DFT results

At the r2SCAN+U+rVV10 level, Yb$_2$Cu$_3$(TeO$_3$)$_4$Cl$_4$ in P$\bar{1}$ shows a mean Bader charge (Yb) of 2.24 e, a mean Bader charge (Cu) of 1.18 e, a mean Bader charge (Te) of 2.36 e, a mean Bader charge (Cl) of -0.62 e and a mean Bader charge (O) of -1.25 e.
According to DFT-r2SCAN, Zr$_8$Pd$_3$Zn in P4/mmm has a colour CIELAB (L*) of 82, a colour CIELAB (a*) of 2, a colour CIELAB (b*) of 0.00 and a colour CIELAB (C*) of 2.